First-principles data

When Ge on Ga's site next to Mg on Ga's site in β-Ga2O3 (C2/m) (charge +1, spin 1/2, on the Ga site with 4 O at a mean 1.84 Å and the Ga site with 6 O at a mean 2.00 Å, about C1 symmetry, nucleus: Ga with 4 O at 1.82 to 1.91 Å, 3.27 Å from the atom with the most spin) is calculated with PBEsol on HSE06 geometries, the integrated spin magnetization in the atom's Voronoi volume is -0.002 electrons.
We ran r2SCAN+rVV10 on layered hexagonal AlN (layers constrained to be planar) with 8.33% of the cations replaced by Y atoms that fill adjacent basal planes one after another (relaxed lattice, Al44Y4N48 simulation cell) (remark: not checked against measurements) and found that its a is 3.359 angstrom and its cell length c is 4.227 angstrom.
When a 6-layer stack of MoS2 in AbA BcB CaC AbA BcB AbA stacking (sites lettered from the bottom, anions in capitals) is calculated with rev-vdW-DF2 (remark: not checked against measurements), the lattice parameter fixed to that of the isolated monolayer is 3.163 angstrom, the electrostatic potential of the top vacuum region relative to the bottom one is -190.0 mV and the 2D electric polarization along the upward surface normal is -1.682 pC/m.
When adsorbed NO on the hydroxylated (001) surface of monoclinic HfO2, with 7.6 bridging OH groups per nm² (coverage 0.95 × 10¹⁴ cm⁻², molecular state) is calculated with r2SCAN+rVV10 in VASP (remark: not checked against measurements), the adsorption energy, defined as E(adsorbate/surface) − E(surface) − E(free adsorbate) is -0.52 eV.
We ran binary-encounter-Bethe (BEB) theory on G0W0 levels//ωB97X-D3(BJ) on gaseous InH(NMe2)2 (name: bis(dimethylamido)hydridoindium) (remark: not checked against measurements) and found that its electron-impact total ionization cross section (TICS) at 50 eV is 21.3 Å², its electron-impact total ionization cross section (TICS) at 70 eV is 22.5 Å², its electron-impact total ionization cross section (TICS) at 100 eV is 22.0 Å², its electron-impact total ionization cross section (TICS) at 200 eV is 17.6 Å², its electron-impact total ionization cross section (TICS) at 500 eV is 10.5 Å² and its electron-impact total ionization cross section (TICS) at 1000 eV is 6.38 Å².
When one adsorbed Ag atom on an Zn(0001) substrate is calculated with RPBE (remark: the same calculation in r2SCAN+rVV10 missed its lab check on barriers), the minimum activation energy for surface diffusion by hopping is 0.068 eV.
When the gas-phase reaction of ZrCl4 with HN(CH3)2 to form Zr(N(CH3)2)Cl3 by proton transfer and HCl elimination is calculated with transition-state theory with Eckart tunneling on r2SCAN-D4//ωB97X-D3(BJ) (remark: the same calculation in ωB97M-V missed its lab check on rates), the common logarithm of the high-pressure limiting rate coefficient in cm³ molecule⁻¹ s⁻¹ at 100 °C is -21.2, the common logarithm of the high-pressure limiting rate coefficient in cm³ molecule⁻¹ s⁻¹ at 200 °C is -19.6, the common logarithm of the high-pressure limiting rate coefficient in cm³ molecule⁻¹ s⁻¹ at 300 °C is -18.5 and the common logarithm of the high-pressure limiting rate coefficient in cm³ molecule⁻¹ s⁻¹ at 400 °C is -17.7.
When the reaction Sc(CF3COO)* + CF3COOH(g) → Sc(CF3COO)2* + H* (on O) at a top Sc atom (originally bonded to 5 O) on clean Sc2O3(111) slab with the bixbyite structure (1.67 nm² supercell) is calculated with r2SCAN+rVV10 (remark: not checked against measurements; a state may be metastable), the ligand uptake energy (negative = exothermic) is -1.61 eV.
We ran r2SCAN+rVV10 on rescaled r2SCAN geometries on O_i migration in zirconium(III) nitride (ZrN) (Fm-3m, No. 225) (remark: not checked against measurements) and found that its migration energy for three-dimensional diffusion excluding zero-point energy is 2.41 eV and its migration energy Em for three-dimensional diffusion including r2SCAN ZPE is 2.37 eV.
We ran HSE06 (relaxed in HSE06) on interstitial H in amorphous In-Ga-O with an In/Ga atomic ratio of 3/1 (180-atom supercell, sample 8, EF at the CBM, referenced to ½H2) (remark: a learned potential made the glass; the activation energy is too high, to judge by measurements) and found that its E_form,min + E_mig (long-range), charge +1 is -0.11 eV.
When the reaction Rh(MeCp)(chd)* → Rh(chd)* + (MeCp)* on Rh(211) precovered with 11.2 H per nm² (1.78 nm² cell, chd: 1,3-cyclohexadiene) is calculated with harmonic transition-state theory on r2SCAN+rVV10//rev-vdW-DF2 (remark: the same calculation in rev-vdW-DF2 missed its lab check on clean surfaces' barriers; the slab's lower magnetic state isn't used; may be too fast, as any rise to the separated fragments isn't counted), the log10 of the unblocked reaction probability per gas-surface encounter at 300 °C (no blocking by the layer) is 0.0.
When the reaction CH3CH2I* → C2H5* + I* on Ru(0001) precovered with 11.8 F per nm² (1.02 nm² cell) is calculated with harmonic transition-state theory on r2SCAN+rVV10//rev-vdW-DF2 (remark: the same calculation in rev-vdW-DF2 missed its lab check on clean surfaces' barriers; the layer rearranges into a higher form than its reference, and a lower one may exist; the barrier may be far too high, as the path may not begin at the reactant's lowest pose; only an estimate, as no saddle converged), the log10 of the reverse rate constant in s⁻¹ at 300 °C, per site at unit coverages is -1.1.